Crystal & System & Theory & Remark & Standard deviation over samples of the formation energy at the most stable site (charge +1) [eV] & Standard deviation over samples of the formation energy at the most stable site (charge -1, counting only the hydride at -1) [eV] \\
\hline
interstitial H in amorphous InGaZnO4 & Fermi level at the conduction band minimum, against ½H2 & HSE & a learned potential made the glass; not checked against measurements & 0.14 & 0.14 \\